Computed values

DFT (r2SCAN) gives Hf₂Ti₂Mn₃Ir (space group No. 47) (remark: doubtful) a mean atomic volume of 15.0 A^3/atom.

rigid-ion Morse (force field) gives Mg2Sn3O8 (space group C2/m) a mean atomic volume of 12.5 A^3/atom.

BEEF-vdW predicts that RbAgBr₃ (space group No. 87) has a mean atomic volume of 34.2 A^3/atom.

hybrid DFT (HSE06) predicts that FrAgSnCl₅F (space group No. 1) has a mean atomic volume of 33.0 A^3/atom.

PET-MAD-S 1.6 (machine-learned potential) predicts that Zr₂NbTi₃Ge₂Si (space group No. 38) has a mean atomic volume of 17.4 A^3/atom.

optPBE-vdW predicts that TiBr2Cl (space group Ama2) has a mean atomic volume of 27.8 A^3/atom.

rVV10 gives Hf₃TiS₄Se₄ (space group No. 8) a mean atomic volume of 23.6 A^3/atom.

DFT (PBEsol) gives Ag₈Au₂Sn₂BiSb₃ (space group No. 42) a mean atomic volume of 20.1 A^3/atom.